Calculated properties

SevenNet-0 (machine-learned potential) run on GaIn₃P₄ (P3m1), -1% uniaxial strain along [1-100] finished: volume = 25 Å3/atom